Simulation summary

Compound & Symmetry & Case & Functional & Result \\
\hline
YFeAl5 & P4/mmm & - & r2SCAN & shear modulus 73 GPa; Young's modulus 173 GPa \\
Mg$_2$ZnP$_2$ & P3m1, no. 156 & - & r2SCAN & formation energy -0.6 eV/atom \\
Er$_2$RhAl$_4$Ge$_2$ & I4/mmm, no. 139 & (001) face, sites: 1 & RPA, on RPBE's structures & adsorption energy of Cl in the RPA -2.36 eV; adsorption energy of OH in the RPA -1.77 eV; adsorption energy of Cl less that of OH in the RPA -0.59 eV \\
MgHfBr6 & P-31c & - & r²SCAN+rVV10 & bulk modulus 16 GPa \\